Crystal, Symmetry, System, Method, Remark, Result
hexagonal ordered Ge₀.₇₅Si₀.₂₅ (101̄0), P6₃mc, "d_slab = 7.0 Å, hydrogen termination", LDA, -, CBM depth below vacuum 3.77 eV
monoclinic ordered W₀.₅Mo₀.₅O₂, Cm, "two-dimensional crystal, 1-layer", PBE+D3(BJ), -, mean NN distance 2.038 Å; thickness between the outermost atoms 2.470 Å; length of lattice vector a 2.826 Å; b-axis lattice constant 4.894 Å
trigonal NiTeSe (112̄0), P3m1, t_film = 7.4 Å, PBEsol, -, γ_surf 0.79 J/m²
hexagonal ZrSiC₂ (112̄0), P6₃mc, t_film = 6.6 Å, PBEsol, "doubtful: the cells may differ in a second way, such as a distortion that only some of them made, so their differences needn't come from the stated change", γ_surf 1.32 J/m²
In5GaAl4P4As6, Pm, -, PBEsol, -, conduction-band effective mass 0.06 m_e
γ-TiCu (100), P4/nmm, t_film = 6.2 Å, WC, doubtful: it includes the strain energy of another functional's geometry, γ_surf 2.29 J/m²
GaAl2, C2/m, -, PBEsol, -, heat of formation 0.01 eV/atom
TiNb2TaC4, P2/m, "neutral Ti vacancy, 32-atom cell", r2SCAN, -, average DOS within approximately ±0.4 eV of the Fermi level 0.270 states/eV per atom
CaCu4Pt, P-6m2, -, r2SCAN, -, density ρ 8.781 g/cc; mean NN distance 2.575 Å; length of lattice vector a 5.075 Å; c lattice constant 4.148 Å; mean Cu–neighbor distance (6 nearest neighbors) 2.520 Å; mean Pt–neighbor distance (6 nearest neighbors) 2.559 Å
BeZn2S3, P3m1, "neutral Be interstitial, 24-atom cell, from the pure elements", PBEsol, -, E_f 3.38 eV
tetragonal CaGaN, P4/nmm, -, PBE, -, average DOS within approximately ±0.4 eV of the Fermi level 0.164 states/eV per atom
akimotoite (magnesium metasilicate), -, "(112̄0) slab, t_film = 9.6 Å", PBE, -, valence band maximum below the vacuum level 6.69 eV